Formula  Symmetry  experiment  Theory  Remark  Result
Zn(10-10) (P63/mmc)/KInTe2(110) (I4/mcm)  -  -  r2SCAN+rVV10  this method failed a lab check: work of separation  work of separation W_sep 0.313 J/m2
CrB-type ScSi  Cmcm, orthorhombic  density 3.363 g/cm³ (X-ray)  r2SCAN  -  calculated density 3.35 g cm⁻³; E_hull (compound itself excluded from the hull) -78 meV/atom; atomisation energy per atom 5.22 eV per atom; density of states at the Fermi level 0.49 per eV per atom
Ir3Rh5  P4/mmm, tetragonal  -  r2SCAN  -  modulus of elasticity in shear 188 GPa; elastic modulus 471 GPa
a-SiO2/AlPb interface  -  -  r2SCAN  a learned potential made the glass  effective gate work function φ_m,eff 3.83 eV; Φ_m of the separated electrode 3.83 eV; unrelaxed work of adhesion 0.175 J/m2
CaAg(010) (Cmcm)/AlF3(0001) (R-3c)  -  -  r2SCAN+rVV10  -  shortest nearest-neighbour distance across the interface 2.17 Å; interface dipole -3.70 eV
Cu2SnTe3(010) (Imm2)/YTaO4(010) (P2/c)  -  -  r2SCAN+rVV10  this method failed a lab check: work of separation  work of separation W_sep 0.213 J/m2
F-43m CdS(111)A on R-3c Al2O3(0001)  -  -  r2SCAN+rVV10  -  work of separation W_sep 1.08 J/m2; shortest nearest-neighbour distance across the interface 2.33 Å; interface dipole -0.401 eV
PtP2(100) (Pa-3)/Si(100) (Fd-3m)  -  -  r2SCAN+rVV10  -  work of separation W_sep 2.19 J/m2; shortest nearest-neighbour distance across the interface 2.26 Å; interface dipole 0.725 eV
WO3(001) (P4/nmm)/Si(110) (Fd-3m) heterojunction, coincidence cell 2  -  -  r2SCAN+rVV10 with HSE06 band edges  -  hole barrier from WO3 into Si -2.14 eV; electron barrier from Si into WO3 -1.59 eV
AgI(110) (F-43m)/SnO2(100) (P42/mnm) heterojunction  -  -  r2SCAN+rVV10 with HSE06 band edges  -  hole barrier from AgI into SnO2 2.43 eV; electron barrier from SnO2 into AgI 1.85 eV
PbO(100) (Pbcm)/MgB7(011) (Imma)  -  -  r2SCAN+rVV10  -  work of separation W_sep 0.688 J/m2; shortest nearest-neighbour distance across the interface 2.10 Å; interface dipole -1.51 eV
CoSi deposited on Si(110)  -  CoSi on Si: Schottky barrier for electrons 0.68 eV (n-type), Schottky barrier for holes 0.38 eV (p-type)  r2SCAN with HSE06 band edges  -  Φ_Bn 0.594 eV; Φ_Bp 0.525 eV
I4/mmm Pt2Si(112) on Fm-3m ScS(100)  -  -  r2SCAN+rVV10  -  work of separation W_sep 1.98 J/m2; shortest nearest-neighbour distance across the interface 2.59 Å; ΔΦ (Pt2Si relative to ScS) 2.54 eV
CdPSe3/BiClTe heterobilayer  -  -  r2SCAN+rVV10 with HSE06 band edges  this method failed a lab check: barrier for holes  hole barrier from BiClTe into CdPSe3 0.261 eV
Nb(110) (Im-3m)/HfSiO4(110) (I41/amd)  -  -  r2SCAN+rVV10  this method failed a lab check: work of separation  work of separation W_sep 1.71 J/m2
BAs(110) (F-43m)/BaTiO3(110) (P4mm) heterojunction  -  -  r2SCAN+rVV10 with HSE06 band edges  -  hole barrier from BAs into BaTiO3 3.12 eV; electron barrier from BaTiO3 into BAs 1.59 eV
ZrNCl/TiNBr heterobilayer  -  -  r2SCAN+rVV10  -  E_b 11.6 meV Å⁻²; vertical distance between the layers 3.38 Å; interface dipole -0.0199 eV
TiSi2(111) (Fddd)/SrMg2As2(0001) (P-3m1), coincidence cell 4  -  -  r2SCAN+rVV10  -  shortest nearest-neighbour distance across the interface 2.51 Å; interface dipole 1.45 eV
TiAl deposited on Ge(111)  -  -  r2SCAN  -  interfacial energy 0.257 J/m2
CdSe/MgS0.4375Te0.5625 on Cd0.6875Mg0.3125Se(001)  -  -  HSE06 + SOC  -  electron barrier from CdSe into MgS0.4375Te0.5625 1.52 eV; hole barrier from CdSe into MgS0.4375Te0.5625 -0.0493 eV; calculated E_g(CdSe) 1.38 eV; calculated E_g(MgS0.4375Te0.5625) 2.84 eV
PtSb(10-10) (P63/mmc)/LaCuOS(001) (P4/nmm) interface  -  -  r2SCAN+rVV10 with HSE06 band edges  this method failed a lab check: a barrier's change between two metals on one substrate  Φ_Bn 2.24 eV; Φ_Bp 0.613 eV
D019 AlTi3  -  density 4.2 g/cm³  r2SCAN  -  calculated density 4.28 g cm⁻³; E_hull (compound itself excluded from the hull) -41 meV/atom; atomisation energy per atom 4.71 eV per atom; density of states at the Fermi level 0.53 per eV per atom
Ni2In3(10-10) (P-3m1)/LaZn5(10-10) (P6/mmm)  -  -  r2SCAN+rVV10  -  work of separation W_sep 3.34 J/m2; shortest nearest-neighbour distance across the interface 2.37 Å; ΔΦ (Ni2In3 relative to LaZn5) 0.221 eV
Bi2OS2(001) (P4/nmm)/BaH2(100) (Pnma)  -  -  r2SCAN+rVV10  -  work of separation W_sep 0.824 J/m2; shortest nearest-neighbour distance across the interface 2.40 Å; interface dipole 0.874 eV